DFT results

Task: estimate the HSE06 (relaxed in HSE06) result for oxygen interstitial (O_i) in a-InGaZnO$_{4}$ quenched at a rate of 270 K/ps (E$_{F}$ − E$_{CBM}$ = 0, Δμ = 0 with respect to ½O$_{2}$) (remark: a learned potential made the glass; not checked against measurements, and a related check on crystals missed).
Answer: σ(E$_{f}$) over sites, q = 0 0.21 eV, σ(E$_{f}$) over sites, q = -1 0.35 eV and σ(E$_{f}$) over sites, q = -2 0.37 eV